Calculated properties

Within r²SCAN with spin–orbit coupling, NaBS₂O₈ in P2/c is found to have a VB spin splitting of 0.00 meV, a valence-band spin-splitting coefficient α of 0.00 eV Å, a conduction-band spin splitting Δc of 0.00 meV and a conduction-band spin-splitting coefficient α of 0.00 eV Å.
Within r²SCAN with spin–orbit coupling, libethenite-type zinc hydroxide phosphate is found to have a VB spin splitting of 0.00 meV, a valence-band spin-splitting coefficient α of 0.00 eV Å, a conduction-band spin splitting Δc of 0.00 meV and a conduction-band spin-splitting coefficient α of 0.00 eV Å.
TlLaP₂Se₆ in P2₁/c was studied in r²SCAN with spin–orbit coupling, where its VB spin splitting equals 0.00 meV, its valence-band spin-splitting coefficient α equals 0.00 eV Å, its conduction-band spin splitting Δc equals 0.00 meV and its conduction-band spin-splitting coefficient α equals 0.00 eV Å.
C₆H₁₁Cl₃O₂ in P2₁ was studied in r²SCAN with spin–orbit coupling, where its VB spin splitting equals 1 meV and its conduction-band spin splitting Δc equals 2 meV.
Within r²SCAN with spin–orbit coupling, Ca₆Ge₂O in P2₁/c is found to have a VB spin splitting of 0.00 meV, a valence-band spin-splitting coefficient α of 0.00 eV Å, a conduction-band spin splitting Δc of 0.00 meV and a conduction-band spin-splitting coefficient α of 0.00 eV Å.
orthorhombic GeS2 in Fdd2 was studied in r²SCAN with spin–orbit coupling, where its VB spin splitting equals 0.00 meV and its conduction-band spin splitting Δc equals 9 meV.
CsK₄ReO₆ in C2/m was studied in r²SCAN with spin–orbit coupling, where its VB spin splitting equals 0.00 meV, its valence-band spin-splitting coefficient α equals 0.00 eV Å, its conduction-band spin splitting Δc equals 0.00 meV and its conduction-band spin-splitting coefficient α equals 0.00 eV Å.
orthorhombic potassium metaaluminate was studied in r²SCAN with spin–orbit coupling, where its VB spin splitting equals 0.00 meV, its valence-band spin-splitting coefficient α equals 0.00 eV Å, its conduction-band spin splitting Δc equals 0.00 meV and its conduction-band spin-splitting coefficient α equals 0.00 eV Å.